Computed values

We ran DFT (PBEsol) on Mo self-diffusion along the coincidence interface of Mo(110) with Ti-terminated TiN(111) (near-coincidence 14:13 cell, rotated through 0.8°, TiN layer under 0.2% and -2.7% in-plane strain) (remark: the same calculation in r2SCAN missed its lab check; an idealized interface) and found that its formation energy of the Mo vacancy is 2.83 eV and its formation energy of the Mo self-interstitial is 4.84 eV.

We ran DFT (r2SCAN) on Mo self-diffusion along the Σ5 (310)[001] symmetric tilt grain boundary in bcc Mo (remark: this method missed its lab check) and found that its formation energy of the Mo vacancy is 2.01 eV and its formation energy of the Mo self-interstitial is 2.13 eV.